optB88-vdW//rev-vdW-DF2 predicts that the reaction MoO2(acac)* → MoO(acac)* + O* on Mo(111) (acac: acetylacetonate) (remark: the same calculation in rev-vdW-DF2 missed its lab check) has a transition-state energy relative to the adsorbed reactant of 0.78 eV.
optB88-vdW//rev-vdW-DF2 gives CH3C(C)(CH3)NH2(ads) → CH3C(C)CH3(ads) + NH2(ads) on Ru(0001) (remark: the same calculation in rev-vdW-DF2 missed its lab check) a transition-state energy relative to the adsorbed reactant of 0.95 eV.